Simulation summary

Compound & System & Method & Remark & Result \\
\hline
surface-aminated monoclinic HfO2(001) with 3.8 × 10¹⁴ bridging NH2/cm² and 3.8 × 10¹⁴ bridging OH/cm², after adsorption of 5.7 × 10¹⁴ HCl/cm² & 1.05 nm² supercell & r²SCAN+rVV10 & a rebuilt layer, which a real surface needn't reach; the starting surface has a lower form & mean Bader charge of added H bonded to 1 N 0.43 e; ⟨d(H–N)⟩ for added H bonded to 1 N 1.031 Å \\
Si(110):H, one H on each top Si atom, after substituting Cl for 4.8 H per nm² & 1.25 nm² supercell & r²SCAN+rVV10 & - & mean Bader charge of added Cl bonded to 1 Si -0.77 e; ⟨d(Cl–Si)⟩ for added Cl bonded to 1 Si 2.080 Å \\
α-cristobalite SiO2(101) featuring 4.9 non-geminal silanols per nm², after Cl-for-OH exchange of 0.6 per nm² & 1.63 nm² supercell & r²SCAN+rVV10 & - & mean Bader charge of added Cl bonded to 1 Si -0.79 e; ⟨d(Cl–Si)⟩ for added Cl bonded to 1 Si 2.044 Å \\
otherwise bare amorphous Al2O3 slab carrying 7.2 adsorbed HCl per nm² & 1.11 nm² supercell & r²SCAN+rVV10 & a rebuilt layer, which a real surface needn't reach; one patch of a glass that a learned potential made & mean Bader charge of added Cl bonded to 1 Al -0.81 e; ⟨d(Cl–Al)⟩ for added Cl bonded to 1 Al 2.126 Å \\